First-principles data

With DFT-PBEsol, we obtain for SrLa2Al2Ge4 [Cm] a V/N of 22.8 Å³ per atom.